First-principles data

When LaCrTeO₆ [P3̄1c, trigonal] is calculated with SCAN, the computed E_g is 2.63 eV.
We ran EAM (force field) on Fe₇Pt₈Ni [Cmmm, orthorhombic] and found that its frequency of the lowest Γ-point optical mode (negative values denote imaginary frequencies) is 46.05 1/cm.